Calculated properties

reaction Mo(CH2CHCH2)Cp(CO)2* + H* → Mo(CH2CHCH2)(CO)2* + CpH* on Mo(110) by rev-vdW-DF2 (remark: this method puts whole depositions too far uphill) -> ΔE_rxn (species adsorbed separately) 0.12 eV